Computed values

TASK run on Mg2HgTe3 in Imm2 finished: calculated excess of the least direct gap over the band gap in TASK = 0.12 eV
TASK run on RbBePO4 in Pna21 finished: calculated excess of the least direct gap over the band gap in TASK = 0.00 eV